Simulation summary

The (01-12) surface of PtGaO2 (space group R-3m) (ending in O over PtGa) was studied in r²SCAN, where its outward displacement of the outermost O atoms relative to the slab centre equals 0.01 angstrom.
Within r²SCAN, the (100) surface plane of La3Bi5O12 (space group I-43m) (outermost layer half a plane of La2Bi4, subsurface Bi) is found to have an outward displacement of the outermost La atoms relative to the slab centre of -0.08 angstrom and an outward displacement of the outermost Bi atoms relative to the slab centre of -0.21 angstrom.
The B vacancy (V_B) in β-boron trioxide was studied in r2SCAN with HSE06 band edges, where its (-1/-2) level relative to the valence band maximum equals 2.60 eV, its (-1/-2) level's depth below the conduction band minimum equals 8.04 eV, its (-2/-3) level relative to the valence band maximum equals 4.93 eV and its (-2/-3) level's depth below the conduction band minimum equals 5.70 eV.
Within HSE, the (112) surface plane of zinc sulphate (space group Cmcm) (outermost layer O, subsurface O, from the bulk band edges) is found to have a VBM depth below vacuum of 9.37 eV.
Within r2SCAN+U, the (10-2) surface of Pb2CrF7 (space group P21/c) (ending in F over F, F and F) is found to have an outward displacement of the outermost F atoms relative to the slab centre of -0.34 angstrom.
Within r2SCAN with HSE06 band edges, La on the Ag site (La_Ag) in La3AgO6 (space group P2/m) (at the chemical potentials of the host's decomposition phases) is found to have a formation energy (charge +3, Fermi level at VBM) of -1.15 eV, a formation energy (charge +2, Fermi level at VBM) of -0.58 eV, a formation energy (charge 0, Fermi level at VBM) of 1.07 eV and a formation energy (charge -1, Fermi level at VBM) of 3.68 eV.
N on O's site in HoTaO4 (space group C2/c) (site 8f at 0.24 0.47 0.21) was studied in r2SCAN with HSE06 band edges, where its unpaired-spin count for q = +3 equals 0.00, its unpaired-spin count for q = +2 equals 1, its unpaired-spin count for q = +1 equals 0.00, its unpaired-spin count for q = 0 equals 1 and its unpaired-spin count for q = -1 equals 0.00.
Within r2SCAN+U, the (010) surface plane of Ba4Mn3O10 (space group Cmce) (outermost layer BaO, subsurface Mn) is found to have an energy of filled surface states above the top of the valence band of 0.11 eV and a tensile surface stress τ averaged over in-plane directions of 0.9 N/m.
Within HSE, the (110) surface plane of AuSbTe (space group C2/c) (outermost layer AuTe, subsurface Sb, from the bulk band edges) is found to have a VBM depth below vacuum of 4.92 eV.
Within r2SCAN+rVV10, Sr2Cu (space group C2/m) is found to have a formation energy of -0.02 eV per atom.
Within r2SCAN+rVV10 with HSE06 band edges, the Mg vacancy (V_Mg) in Ca2MgAs2 (space group Cmc2_1) (under the most favorable growth conditions for the defect) (remark: further charges may be stable) is found to have a formation energy (charge +2, Fermi level at VBM) of 2.57 eV, a formation energy (charge -1, Fermi level at VBM) of 2.56 eV and a formation energy (charge -2, Fermi level at VBM) of 3.10 eV.
K replacing Si (K_Si) in 4H-silicon carbide (2a position with (x, y, z) = (0, 0, 0)) was studied in HSE, where its (+1/0) level relative to the valence band maximum equals 1.16 eV, its donor ionization energy (+1/0) equals 1.99 eV, its acceptor ionization energy (0/-1) equals 1.70 eV, its (0/-1) level's depth below the conduction band minimum equals 1.44 eV, its (-1/-2) level relative to the valence band maximum equals 2.03 eV and its (-1/-2) level's depth below the conduction band minimum equals 1.11 eV.